Calculated properties

Within r2SCAN meta-GGA, Ba2LaTaO6 (R-3) ((0001) biaxial strain, ε = -1%) is found to have a volume of 16.1 Å³/atom.

ScZrTe (P4/nmm) was studied in DFT (PBEsol), where its volume equals 22.0 Å³/atom.